Simulation summary

harmonic transition-state theory on optB88-vdW//rev-vdW-DF2 run on the reaction (CH3)2NNH2* → N(CH3)2* + NH2* on Mo(110) precovered with 1.7 C6H6 per nm², 1.75 nm² cell (remark: the same calculation in rev-vdW-DF2 missed its lab check on clean surfaces' barriers; may be too fast, as any rise to the separated fragments isn't counted) finished: log10 k_fwd (s⁻¹) at 200 °C = 11.9, log10 k_fwd (s⁻¹) at 300 °C = 12.2, log10 k_fwd (s⁻¹) at 400 °C = 12.4
r2SCAN+rVV10 run on amorphous Si3N4 with 4.3 F and 4.3 NH per nm², etch step (*N)SiF3 + HF(g) + H2O(g) → *NH + H2O(g) + SiF4(g) (HF breaking the last Si-N back bond, with H2O as the proton's relay; once the site has reacted with 2 HF), at the Si that starts bonded to F at 1.57, F at 1.57, F at 1.58 and N at 1.68 Å, whose 1.68 Å bond breaks, 1.16 nm² cell (remark: its edge-sharing tetrahedra may be unusually reactive; one patch of a glass that a learned potential made; one site of one small amorphous model; the reference surface relaxed to a lower form; the surface is metastable, as it has a lower form) finished: highest occupied energy level of the slab relative to vacuum after the reaction step and removal of any gaseous product = -5.72 eV, bottom of the slab's unoccupied states relative to vacuum at the end of the step, with any evolved gas removed = -1.51 eV, Δμ⊥ per cell (outward positive, post-step minus pre-step surface, any gas product gone) = 0.43 e Å
r2SCAN molecular dynamics run on InGaZnO4, recoiling O atom, layered, Ga/Zn-ordered structure, axes b < a < c, bonded to 3 In and 1 Zn, 182-atom cell at 0 K, kicked about 3° off [010], 43° from pointing at a bonded neighbour, on a line that passes 0.2 Å from the O atom 3.3 Å ahead (remark: may be off, as a trajectory didn't conserve energy well) finished: greatest distance of the primary recoil atom from its original site for an initial kinetic energy of 14.3 eV = 4.11 Å
r2SCAN ΔSCF run on HZO (HfZrO₄) (space group Pc, #7), La–H complex (La_Zr–Hᵢ), polar orthorhombic phase, Hf and Zr in alternate (001) planes, charge -2, atom: Hf with 7 O at 2.01 to 2.26 Å and 1 H at 2.04 Å, 2.0 Å from the defect (remark: such values missed their lab check, which had only other elements; the frozen core may make Hf's shifts 10 to 20% too large) finished: Hf 4f binding energy shift with respect to the pristine bulk = -0.54 eV, initial-state contribution to the Hf 4f core-level shift relative to the perfect crystal = -0.42 eV, final-state term of the Hf 4f CLS (referenced to the defect-free bulk) = -0.12 eV